crystal  space group  system  functional  remark  result
Ta$_{5}$C$_{3}$  P6$_{3}$/mcm  -  PET-OMat-S (machine-learned potential)  -  formation energy 0.09 eV atom⁻¹
MgBe2N2  P-3m1  -  LDA  doubtful: it includes the strain energy of another functional's geometry  formation energy -1.36 eV atom⁻¹
InCuGa$_{2}$O$_{4}$  P-6m2  ε$_{biax}$ = +1.6% in the (10-10) plane, all other strains zero  PBEsol  -  energy relative to the unstrained structure 6.932 meV atom⁻¹; direction-averaged in-plane stress σ$_{ip}$ (positive for tension) 5.991 GPa
Ge$_{5}$Si  P3m1  -  MACE-MPA-0 (machine-learned potential)  without LO-TO splitting  maximum zone-center phonon frequency (no LO-TO splitting) 346 cm⁻¹